Calculated properties

compound; symmetry; case; method; remark; result; expt.
Ca2 Cd1 Hg1 Se4; I-42m, #121; -; Boltzmann equation in r2SCAN+rVV10; -; "wave-like tunneling fraction of the lattice thermal conductivity at 300 K from the Boltzmann transport equation with r2SCAN 16.00 %; κ_L anisotropy (max/min) at 300 K from the r²SCAN phonon BTE 1.93; smallest principal value of the lattice thermal conductivity tensor at 300 K from the Boltzmann transport equation with r²SCAN 0.50 W m⁻¹ K⁻¹; r2SCAN BTE mode-averaged phonon linewidth normalized by frequency at 300 K 4.50 %; mean phonon thermal conductivity κ_ph at 300 K calculated using r2SCAN with van der Waals corrections 0.81 W m⁻¹ K⁻¹"; -
Ga6 Li1 Ti1; P4/mmm, #123; -; r2SCAN; -; "D_calc 6.32 g/cm^3; formation energy with respect to competing phases 88 meV per atom; cohesive energy E_c 3.14 eV/atom; total DOS at the Fermi energy 0.40 per eV per atom"; -
Li4 Sn1(01-15) surface; R-3m, #166; -; r2SCAN; -; surface energy 0.58 J m-2; -
Hg2 Mg1 Te3; Cc, #9; -; HSE06; -; theoretical lowest direct bandgap 1.05 eV; -
O12 P2 S1 Sn2; Cc, #9; -; r2SCANh; without LO-TO splitting; highest-frequency Γ mode without LO–TO splitting 1280 1/cm; -
Ba6 O2 Sn1(11-1) surface; C2/m, #12; -; r2SCAN+rVV10; -; E_vac − E_F 2.36 eV; -
NaCuO2 (sodium cuprate(III)); C2/m, #12; (10-1) slab; r2SCAN+U; -; surface energy 0.34 J m-2; -
Ag2 Ga1 In1 Se4; I-42m, #121; -; Boltzmann equation in r2SCAN; -; "relative coherence contribution to the lattice thermal conductivity at 300 K (r2SCAN) 13.75 %; κ_L anisotropy (max/min) at 300 K from the r²SCAN phonon BTE 1.39; smallest principal value of the lattice thermal conductivity tensor at 300 K from the Boltzmann transport equation with r²SCAN 0.79 W m⁻¹ K⁻¹; r2SCAN average phonon linewidth-to-frequency ratio at 300 K 6.8 %; directionally averaged lattice thermal conductivity κ_L at 300 K from the r2SCAN phonon BTE 0.99 W m⁻¹ K⁻¹"; -
KTl(CN)4 (potassium tetracyanothallate(III)); I41/a, #88; -; r2SCAN+rVV10; -; "shear elastic modulus 5 GPa; tensile modulus 14 GPa"; -
Bi3 S6 Sc1; P21/m, #11; -; HSE06; -; theoretical energy gap 1.71 eV; -
BaHoAgSe3; Cmcm; -; a thermal average over PBEsol's bands (fitted to HSE06's); -; hole conductivity effective mass (HSE06 bands) 0.595 m₀; -
Ag2HgSnS4; Pmn21; -; r2SCAN+rVV10; -; "D_calc 5.67 g/cm^3; formation energy with respect to competing phases 17 meV per atom; cohesive energy E_c 3.15 eV/atom"; Ag2HgSnS4 (orthorhombic): density = 5.774 g/cm³ (calculated from lattice parameters, X-ray)
Bi1 Na5 O5; C2/m, #12; temperature: 300; HSE06; -; lattice thermal conductivity along the c axis at 300 K (BTE, HSE06) 3.34 W m⁻¹ K⁻¹; -
ordered Mg0.2Hg0.8S; I-4m2, #119; -; HSE06; -; theoretical energy gap 0.93 eV; -
As1 Cu1 Tl1; P4/nmm, #129; -; r2SCAN; -; "D_calc 8.59 g/cm^3; formation energy with respect to competing phases 19 meV per atom; cohesive energy E_c 2.97 eV/atom; total DOS at the Fermi energy 0.39 per eV per atom"; -
Ho10In3Bi3; P-62m; -; r2SCAN+rVV10; -; "width of the photon-energy interval showing hyperbolic behaviour 0.00 eV; CIE 1976 a,b chroma 2; perceptual lightness L* 75; a* (redness/greenness) 1; b* 1; smallest eigenvalue of the plasma frequency tensor 1.37 eV"; -